## CsSnIBr2 in P4/mmm
DFT-PBEsol results
remark: doubtful: the cell and its end members may not have kept one structure
CsSnI$_3$–CsSnBr$_3$ mixing energy (Pm$\bar{3}$m endmembers as reference): 4.600 meV atom⁻¹